Computed values

Q: What does HSE06 (partly with r2SCAN force constants) + T-matrix and Boltzmann transport give for a boron-for-carbon substitution in 4H-carborundum (4H polytype, quasi-cubic (k) C site, charge -1, no free-carrier scattering, 1e20 defects/cm³) (remark: the same calculation in r2SCAN missed its lab check on dopants that give free carriers; the change in the bonds probably reaches beyond the atoms calculated)?
A: The mean phonon-defect scattering rate from the mass change alone (2 THz) is 0.00013 ns⁻¹, the mean phonon-defect scattering rate from the mass change alone (3 THz) is 0.00065 ns⁻¹, the mean phonon-defect scattering rate from the mass change alone (4 THz) is 0.0021 ns⁻¹, the mean phonon-defect scattering rate from the mass change alone (6 THz) is 0.012 ns⁻¹, the mean phonon-defect scattering rate from the mass change alone (8 THz) is 0.048 ns⁻¹ and the mean phonon-defect scattering rate from the mass change alone (12 THz) is 0.083 ns⁻¹.